Task: estimate the r2SCAN+rVV10 result for the band of the O-H stretch of weakly hydrogen-bonded OH bonded to Si (the higher in wavenumber of 2 such; 2 modes per cell) at the reacting site before the step O-SiMe3* + AlMe3 → O-AlMe2* + SiMe4 (earlier: SiMe3(NMe2) binds at O-H and loses NMe2 as HNMe2) on α-cristobalite SiO2(101) with a single-silanol density of 4.9 nm⁻² (1.6 nm² per periodic cell) (remark: such values missed their lab check in r2SCAN+rVV10).
Answer: harmonic wavenumber of the lowest mode in the band 3742 cm⁻¹ and highest harmonic normal-mode frequency within the band 3760 cm⁻¹

Q: What does r2SCAN+rVV10 give for the band of the bend of GeH bonded to three Si (4 modes per cell) at the reacting site before the step H* + H* → H2(g) (at two top atoms that face each other across a trough (Ge-H and Ge-H)) on hydrogen-covered silicon (110) (1.3 nm² per periodic cell)?
A: The harmonic wavenumber of the lowest mode in the band is 571 cm⁻¹ and the highest harmonic normal-mode frequency within the band is 586 cm⁻¹.